Computed values

Si2Cl6 adsorbed on α-quartz SiO2(0001) with 9.7 × 10¹⁴ geminal silanols per cm² (coverage 0.70 per nm², intact) was studied in r²SCAN+rVV10, where its adsorption-induced deformation energy of the surface equals 0.00 eV, its molecular deformation energy on adsorption equals 0.05 eV, its interaction energy of adsorbate and substrate frozen in their adsorbed geometries equals -0.60 eV and its E_c^nl contribution to E_ads equals -0.40 eV.